Compound  System  Theory  Remark  Activation barrier [eV]
3C-SiC(001)-2×1, otherwise covered with H  reaction NH2* → NH* + H* (decomposition of an adsorbed fragment; the group's H moves to a surface Si atom that is bonded to its site) at the two atoms of one dimer (Si-NH2 and bare Si), surface supercell of 1.52 nm²  rev-vdW-DF2//r2SCAN+rVV10  r2SCAN+rVV10 missed its lab check on barriers; the reference surface relaxed to a lower form  2.30